DFT results

hcp Ru (112̄3)[11̄00] symmetric tilt grain boundary containing Ge (solute on the Ru site 1.7 Å away from the interface plane, boundary area of 0.83 nm² per solute atom) was studied in r2SCAN meta-GGA (remark: this method missed its lab check), where its segregation energy relative to a substitutional site in bulk Ru (negative = favorable segregation) equals -0.81 eV.